Computed values

| formula | space group | functional | elastic constant C44 [GPa] | Poisson's ratio (Hill average) | longitudinal speed of sound in a polycrystal [km/s] | transverse speed of sound in a polycrystal [km/s] | elastic Debye temperature [K] |
|---|---|---|---|---|---|---|---|
| Cu<sub>2</sub>ZrHf | No. 99 | PET-OMAD-S (machine-learned potential) | 67.29 | 0.319 | 4.326 | 2.232 | 291.7 |
| MgAl2HfO6 | R3 | MACE-MPA-0 (machine-learned potential) | 85.99 | 0.266 | 7.060 | 3.984 | 612.5 |
| PbMn<sub>3</sub> | No. 194 | MACE-MPA-0 (machine-learned potential) | 41.71 | -0.251 | 2.634 | 2.041 | 262.4 |
| AuAgLa<sub>2</sub> | No. 160 | PET-MAD-S 1.6 (machine-learned potential) | 22.61 | 0.370 | 3.135 | 1.422 | 153.1 |